NiSi2 in Fm-3m, No. 225, randomly distributed substitutional F on Si sites, c = 12.1/100 per lattice site, or 18% relative to Si sites only by LDA on PBEsol geometries (remark: the lattice partly rebuilt itself on relaxing; not fully relaxed) → N(E_F) 0.27 states/(eV atom)